LDA run on Pt3Li3ZnSn [Pmm2] finished: electronic DOS in a window of about ±0.4 eV centered on the Fermi energy = 0.403 states/eV per atom
LDA run on HfZr2N3 [P-3m1] finished: electronic DOS in a window of about ±0.4 eV centered on the Fermi energy = 0.302 states/eV per atom, polycrystalline shear modulus in the Voigt-Reuss-Hill approximation = 172.5 GPa, Hill-averaged Young's modulus = 431.9 GPa, elastic modulus C11 = 510.2 GPa, elastic modulus C12 = 159.8 GPa, elastic modulus C13 = 201.7 GPa
MS2 run on copper aluminium ditelluride (CuAlTe2) [R-3m], neutral H interstitial (H_{i}), 28-atom cell finished: electronic DOS in a window of about ±0.4 eV centered on the Fermi energy = 0.337 states/eV per atom
r²SCAN run on Ni3O4 [Fd-3m] finished: electronic DOS in a window of about ±0.4 eV centered on the Fermi energy = 0.657 states/eV per atom
PW91 run on Ga2AlPSb2 [P3m1] finished: electronic DOS in a window of about ±0.4 eV centered on the Fermi energy = 0.062 states/eV per atom
GGA-PBEsol run on tantalum disulphide (TaS2), 2D form finished: electronic DOS in a window of about ±0.4 eV centered on the Fermi energy = 0.615 states/eV per atom
GGA-PBE run on Li6PtPb2 [P-62m], Sb substituting for Pb, 1 in 6 finished: electronic DOS in a window of about ±0.4 eV centered on the Fermi energy = 0.261 states/eV per atom
AM05 run on W3Mo2 [Fmmm], substitutional Nb impurity at the W site (NbW) (next to 2 Mo and 6 W), 16.7% Nb finished: electronic DOS in a window of about ±0.4 eV centered on the Fermi energy = 0.523 states/eV per atom
rVV10 run on Au [Fm-3m] (remark: doubtful) finished: electronic DOS in a window of about ±0.4 eV centered on the Fermi energy = 0.279 states/eV per atom
LDA run on Ga2Al2PSb3 [R3m] finished: electronic DOS in a window of about ±0.4 eV centered on the Fermi energy = 0.054 states/eV per atom
optB88-vdW run on Ta4GeC3 [P-43m], neutral Ta monovacancy (VTa), 64-atom cell finished: electronic DOS in a window of about ±0.4 eV centered on the Fermi energy = 0.437 states/eV per atom
rVV10 run on WVS3Se [P3m1], substitutional Bi impurity at the vanadium site (Bi_{V}), 1 in 4 finished: electronic DOS in a window of about ±0.4 eV centered on the Fermi energy = 0.352 states/eV per atom, near-EF spin polarization = 6.75 %, net magnetic moment of the simulation cell (spin only) = 1.894 μ_B, largest single-site spin moment (m_max) = 0.600 μ_B
r²SCAN run on LaHg2 [P6/mmm], neutral Hg monovacancy (VHg), 36-atom cell finished: electronic DOS in a window of about ±0.4 eV centered on the Fermi energy = 0.688 states/eV per atom
r²SCAN run on WTiN2 [P-3m1], neutral W monovacancy (VW), 36-atom cell finished: electronic DOS in a window of about ±0.4 eV centered on the Fermi energy = 0.356 states/eV per atom
GGA-PBEsol run on NbWMo2S8 [Pmm2], neutral S vacancy (site 1 of 4), 24-atom cell finished: electronic DOS in a window of about ±0.4 eV centered on the Fermi energy = 0.321 states/eV per atom
r²SCAN run on Hf3Ti2N5 [R-3m] finished: electronic DOS in a window of about ±0.4 eV centered on the Fermi energy = 0.361 states/eV per atom
r²SCAN+rVV10 run on Mo3ReS8 [Pmm2], I substituting for S (site 1 of 4), 1 in 16 (remark: doubtful) finished: electronic DOS in a window of about ±0.4 eV centered on the Fermi energy = 0.172 states/eV per atom
LDA run on Ti4S2Se3Te3 [P3m1], substitutional Br impurity at the Te site (BrTe) (site 3 of 3), 1 in 9 finished: electronic DOS in a window of about ±0.4 eV centered on the Fermi energy = 0.652 states/eV per atom
PW91 run on rutile vanadium(IV) oxide finished: electronic DOS in a window of about ±0.4 eV centered on the Fermi energy = 0.543 states/eV per atom, near-EF spin polarization = 86.13 %, largest single-site spin moment (m_max) = 1.025 μ_B
RPBE run on Nb6InSn [Pm-3], neutral antisite Sn on the In sublattice (SnIn), 32-atom cell (remark: doubtful) finished: electronic DOS in a window of about ±0.4 eV centered on the Fermi energy = 1.165 states/eV per atom
AM05 run on SrPd5 [P6/mmm], substitutional La impurity at the Sr site (LaSr), 1 in 6 finished: electronic DOS in a window of about ±0.4 eV centered on the Fermi energy = 0.847 states/eV per atom
GGA-PBE run on ZrWN2 [P-6], substitutional Ti impurity at the Zr site (TiZr) (6-fold site), 16.7% Ti finished: electronic DOS in a window of about ±0.4 eV centered on the Fermi energy = 0.165 states/eV per atom
GGA-PBE run on ZrCuSiAs [P4/nmm], neutral Cu vacancy, 32-atom cell finished: electronic DOS in a window of about ±0.4 eV centered on the Fermi energy = 0.190 states/eV per atom
PW91 run on Zr4As5P3 [Pm], substitutional Sb impurity at the As site (SbAs) (site 3 of 5), 10% Sb finished: electronic DOS in a window of about ±0.4 eV centered on the Fermi energy = 0.185 states/eV per atom